Calculations on ordered SnTe0.8Se0.2 [I4/mmm] with r2SCAN+rVV10 yield a reflection dip wavelength λ_dip of 480 nm and a reflectance at the dip minimum of 68 %. With r2SCAN+rVV10, we obtain for YBiS [P4/nmm] a reflection dip wavelength λ_dip of 390 nm and a reflectance at the dip minimum of 21 %. Calculations on La2AgSb [P4/mmm] with r2SCAN+rVV10 yield a reflection dip wavelength λ_dip of 480 nm and a reflectance at the dip minimum of 39 %. With r²SCAN, we obtain for Ca2Ag3ZnAl4 [P-4m2] a reflection dip wavelength λ_dip of 410 nm and a reflectance at the dip minimum of 44 %. With r²SCAN, we obtain for CaSn [Cmcm] a reflection dip wavelength λ_dip of 410 nm and a reflectance at the dip minimum of 44 %. Calculations on Zr4Co3Rh [R-3m] with r²SCAN yield a reflection dip wavelength λ_dip of 540 nm and a reflectance at the dip minimum of 45 %. Calculations on USbS [P4/nmm] with r²SCAN yield a reflection dip wavelength λ_dip of 480 nm and a reflectance at the dip minimum of 31 %. With r²SCAN, we obtain for Fe6CoPt [R-3m] a reflection dip wavelength λ_dip of 410 nm and a reflectance at the dip minimum of 48 %. Calculations on MgRuIn2 [Cmcm] with r²SCAN yield a reflection dip wavelength λ_dip of 510 nm and a reflectance at the dip minimum of 42 %. Calculations on FeCoNiZn [F-43m] with r²SCAN yield a reflection dip wavelength λ_dip of 610 nm and a reflectance at the dip minimum of 54 %. With r²SCAN, we obtain for Zr2CBi [R-3m] a reflection dip wavelength λ_dip of 410 nm and a reflectance at the dip minimum of 39 %. With r²SCAN, we obtain for La2Rh2Zn [P4/mbm] a reflection dip wavelength λ_dip of 630 nm and a reflectance at the dip minimum of 55 %. Calculations on Sc6MoAs2 [P-62m] with r²SCAN yield a reflection dip wavelength λ_dip of 430 nm and a reflectance at the dip minimum of 38 %. With r²SCAN, we obtain for Ca3ZnAl3Ge2 [P-62m] a reflection dip wavelength λ_dip of 500 nm and a reflectance at the dip minimum of 56 %. Calculations on Sc6Rh5Al7 [P63/mcm] with r²SCAN yield a reflection dip wavelength λ_dip of 430 nm and a reflectance at the dip minimum of 44 %. With r²SCAN, we obtain for Mg3NbPd12 [P4/mmm] a reflection dip wavelength λ_dip of 460 nm and a reflectance at the dip minimum of 55 %.